Y2ZrN3 (I4/mmm)
functional: PET-OMAD-S (machine-learned potential)
compression modulus: 199 GPa

Cu3WTi4 (P4/mmm)
functional: DFT (PBEsol)
compression modulus: 152 GPa